CdI2-type hafnium diselenide, nanosheet, 4-layer stack by PBE+D3(BJ) -> cleavage energy 0.47 J m⁻²
MoWN [I4₁md], B replacing N, B doping level: 10% by DFT (PBEsol) -> DOS within ~0.4 eV of E_F 0.557 states/eV per atom
CaZrS₃ (calcium zirconium sulfide) [Pnma] by PET-OMat-S+D3(BJ) (machine-learned potential) -> cell volume per atom 20.9 Å3/atom
TiCrC2 [R-3m], (11-20) surface, 8.8 Å film by DFT-LDA -> WF 4.51 eV
rock-salt ScN [Fm-3m], (001) surface, 11.2 Å film by DFT (PBEsol) -> DOS within ~0.2 eV of E_F 0.016 states/eV per atom
SnSSe [P3m1], nanosheet, 2-layer stack by HSE06 hybrid DFT (remark: doubtful) -> valence band maximum below the vacuum level 6.87 eV
VMnC [I-4m2], (100) surface, 5.9 Å film by MACE-MPA-0 (machine-learned potential) -> surface energy per unit area 2.08 J m⁻²
Ni₂CoSi₆ [P3̄m1], (101̄0) facet, t_film = 9.8 Å by DFT-LDA -> WF 4.94 eV